First-principles data

am-InGaZnO<sub>4</sub>, O atom (bonded to 2 In and 2 Zn; 2.82 Å from the defect) at an O vacancy (charge 0; the missing O was bonded to 1 In, 1 Ga and 2 Zn; nearest metals In at 1.7 Å, Zn at 1.9 Å, Zn at 2.1 Å, Ga at 2.6 Å and In at 3.3 Å) / LAK on r²SCAN geometries (remark: such values missed their lab check; a learned potential made the glass) / quadrupole coupling C_Q of ¹⁷O 3.57 MHz